amorphous GeO2 network, reaction Ge-O + H2O → Ge-OH + H-O of one molecule with one Ge-O bond, a single typical 1.75 Å bond between the attacked Ge (bound to 4 O) and the leaving O (bound to 2 Ge, bond angle 132°) by PBE0-D3(BJ) on r2SCAN+rVV10 geometries (remark: a learned potential made the glass; the attacked bond doesn't fully break) => calculated E_g (Γ point, TS) 5.69 eV, calculated E_g(Γ) of the product cell 5.53 eV
amorphous Si52N56H16 (a model of Si-rich SiN:H at 13 at.% H concentration), reaction Si-N + NH3 → Si-NH2 + H-N of one molecule with one Si-N bond, one representative scissile bond of 1.71 Å making angles of 115° and 118° at N, first shells: 1 H and 3 N around the attacked Si, 3 Si around the leaving N by PBE0-D3(BJ) on r2SCAN+rVV10 geometries (remark: the glass is a bond-switching model) => calculated zone-center band gap of the bare supercell before adding the molecule 4.09 eV, calculated supercell band gap at Γ with the unreacted molecule nearby 4.05 eV
organosilicate glass (SiCOH) with two methyl groups to three Si (modelled as Si27C18O45H54), reaction Si-O + HF → Si-F + H-O of one molecule with one Si-O bond, at one 1.64 Å bond picked for a low transition state, with the attacked Si bonded to 3 O and 1 C, and the leaving O to 2 Si at an angle of 127° to the bond by PBE0-D3(BJ) on r2SCAN+rVV10 geometries (remark: the glass is a bond-switching model) => calculated zone-center band gap of the bare supercell before adding the molecule 7.88 eV, calculated supercell band gap at Γ with the unreacted molecule nearby 7.84 eV, calculated E_g (Γ point, TS) 7.87 eV, calculated E_g(Γ) of the product cell 7.80 eV
silicon (amorphous, hydrogenated, 10 at.% H, cell formula H12Si108), reaction Si-H + HF → Si-F + H2 of one molecule with one Si-H bond, attack on Si at one representative 1.5 Å bond, its nearest-neighbour distances being 1.50 Å to H and 2.35, 2.36 and 2.36 Å to Si, with the outgoing H attached to 1 Si by PBE0-D3(BJ) on r2SCAN+rVV10 geometries (remark: a learned potential made the glass) => calculated zone-center band gap of the bare supercell before adding the molecule 2.44 eV, calculated supercell band gap at Γ with the unreacted molecule nearby 2.46 eV, calculated E_g (Γ point, TS) 2.44 eV, calculated E_g(Γ) of the product cell 2.43 eV
amorphous HfSiO4, reaction Hf-O + HCl → Hf-Cl + H-O of one molecule with one Hf-O bond, at one 2.24 Å bond picked as typical, with the attacked Hf bonded to 6 O, and the leaving O to 1 Si and 2 Hf at angles of 104° and 127° to the bond by PBE0-D3(BJ) on r2SCAN+rVV10 geometries (remark: a learned potential made the glass) => calculated zone-center band gap of the bare supercell before adding the molecule 6.71 eV
hydrogenated amorphous silicon carbonitride (a-SiCN:H, 21 at.% H, Si46N32C26H28 cell), reaction Si-H + NH3 → Si-NH2 + H2 of one molecule with one Si-H bond, one typical bond, r(Si–H) = 1.48 Å, CN(attacked Si) = 1 H + 1 N + 2 C, CN(leaving H) = 1 Si by PBE0-D3(BJ) on r2SCAN+rVV10 geometries (remark: the glass is a bond-switching model; this glass's gap and easiest reactions may be those of defects) => calculated zone-center band gap of the bare supercell before adding the molecule 4.65 eV, calculated supercell band gap at Γ with the unreacted molecule nearby 4.65 eV, calculated E_g (Γ point, TS) 4.68 eV, calculated E_g(Γ) of the product cell 4.64 eV
amorphous SrTiO3 network, reaction Ti-O + H2O → Ti-OH + H-O of one molecule with one Ti-O bond, Ti–O scission at a site chosen as representative, 1.83 Å bond, target Ti bound to 5 O, leaving-group O shared by 2 Ti and 2 Sr at 90°, 94° and 129° to the cleaved bond by PBE0-D3(BJ) on r2SCAN+rVV10 geometries (remark: a learned potential made the glass) => calculated zone-center band gap of the bare supercell before adding the molecule 5.65 eV, calculated supercell band gap at Γ with the unreacted molecule nearby 5.61 eV
Si44N62H26 model of a-SiN:H with 20% hydrogen content, reaction Si-N + NH3 → Si-NH2 + H-N of one molecule with one Si-N bond, one 1.78 Å bond picked for low TS energy and forming Si–N–Si angles of 107° and 120°, with 1 H and 3 N on the attacked Si and 3 Si on the leaving N by r2SCAN+rVV10 (remark: the glass is a bond-switching model) => calculated zone-center band gap of the bare supercell before adding the molecule 4.42 eV, calculated supercell band gap at Γ with the unreacted molecule nearby 4.13 eV, calculated E_g (Γ point, TS) 4.16 eV, calculated E_g(Γ) of the product cell 4.36 eV